| crystal | case | theory | remark | result |
|---|---|---|---|---|
| Mn substituting for Al at the metastable Σ5 (310)[001] symmetric tilt grain boundary in θ-CuAl2 | areal solute density 1/0.91 nm⁻² | r2SCAN | not checked against measurements | Rice-Wang ΔW_sep per solute, most favorable free-surface site on either side of the fracture (< 0 embrittling) 0.21 eV; segregation-induced change in ideal work of fracture per unit area, solute at its most stable site on either fracture surface 0.04 J/m2; fracture-surface segregation energy, lowest over the sites of both surfaces, relative to substitutional solute in bulk CuAl2 (negative = attractive) -0.19 eV |
| amorphous In-Ga oxide (In:Ga = 1:1) | O atom (bonded to 3 In and 1 Ga; to 2 In and 1 Ga without the defect; 3.09 Å from the defect) at an O vacancy holding two H (charge +2; as one H on metal and a hydroxyl; the missing O was bonded to 1 In and 2 Ga; nearest metals In at 2.0 Å, Ga at 2.2 Å, Ga at 2.2 Å, Ga at 3.2 Å and In at 3.3 Å) | LAK on r²SCAN geometries | such values missed their lab check; a learned potential made the glass; the structure isn't a minimum in HSE06 | ¹⁷O quadrupole coupling constant (C_Q) 2.21 MHz |